* Sn$_{5}$GeSi$_{3}$C$_{3}$ (Cm, monoclinic), +1% (010) biaxial strain: PBEsol density of states within about 0.4 eV of the Fermi level 0.143 states/eV per atom, energy relative to the unstrained cell 2.294 meV/atom, mean in-plane stress, positive in tension 1.777 GPa
* HfZrTiN3 (C2): HSE06 density of states within about 0.4 eV of the Fermi level 0.317 states/eV per atom
* CuAl (P2/m, monoclinic): PBEsol density of states within about 0.4 eV of the Fermi level 0.269 states/eV per atom
* FeCu2Pt (P4/mmm): LDA density of states within about 0.4 eV of the Fermi level 1.000 states/eV per atom, spin polarisation near the Fermi level -69.69 %, largest spin moment on one atom 2.873 μB